Calculated properties

Y4As2Te3 (P-6m2); DFT-r2SCAN; enthalpy of formation -1.19 eV/atom
Ir3PdGeSi3 (Pm); DFT-PBE (remark: doubtful: it includes the strain energy of another functional's geometry); enthalpy of formation -0.59 eV/atom